Calculated properties

formula & space group & case & functional & remark & result \\
\hline
Na2Mn3Cl8 & R-3m, no. 166 & - & LDA & - & max. atomic spin moment ms 4.304 μB \\
Y4SnPTe2 & P2/m, no. 10 & selenium replacing tellurium (site 1 of 2), 1 in 8 & r2SCAN+SOC & - & DOS within ~0.4 eV of EF 0.290 states/eV per atom \\
MgIn8 & I4/mmm, no. 139 & - & PET-OMAD-S (machine-learned potential) & doubtful: it relaxed to a cell whose proportions differ from the given one's by over 8% & bulk modulus B 42 GPa \\
RbAu2PSe4 & I222, no. 23 & (100) face, 12.8 Å film & PBEsol+D3(BJ) & - & E_vac − E_CBM 2.93 eV \\